c-ZrO2 (111) slab in vacuum (Fm-3m, 5 cation layers), +3% biaxial lattice strain, bare, symmetry enforced
functional: r2SCAN+rVV10
remark: not checked against measurements; keeps its phase only while its symmetry is held; the k-mesh can miss a band edge
ionisation energy (mean of both faces): 6.90 eV
electron affinity (mean of both faces): 2.95 eV
calculated band gap (counting any surface states): 3.94 eV

(110)-oriented molybdenum with 21.5 × 10¹⁴ hydrogen atoms/cm² added to its bare surface, recoil ejection of MoH from the surface, MoH incl. shared ligands, outward surface-normal recoil of 10.29 eV (one trajectory), 10 Mo-Mo, 3 Mo-H, 1 H-Mo surface bonds, Mo 1.17 Å below the top atom, 0.84 nm² cell, 0 K, fragment: kicked atoms plus attached ligands, detached ones removed
functional: r2SCAN molecular dynamics
force pulling the departing fragment back (at 111.9 fs): 2.31 eV/Å
force pulling the departing fragment back (at 145.61 fs): 0.03 eV/Å
force pulling the departing fragment back (at 187.99 fs): 0.50 eV/Å

rutile GeO2, missing O atom paired with a H interstitial defect, charge +1, atom: Ge with 5 O at 1.79 to 1.86 Å, 2.1 Å from the defect
functional: DFT-r2SCAN
remark: the H fills the vacancy
Bader charge of Ge (ground state): 2.50 e
change in the Bader charge of Ge (from the perfect crystal): -0.08 e

reaction SiHCl3* → SiCl3* + H* on Si-terminated tetragonal MoSi2(112) precovered with 2.4 (CH3)3CN per nm², slab area 1.65 × 10⁻¹⁴ cm² per cell
functional: RPBE//rev-vdW-DF2
remark: the barrier may be too low, as DFT didn't follow the whole path; the reactant is unbound in this method, so this means little
activation barrier from the adsorbed reactant: 1.04 eV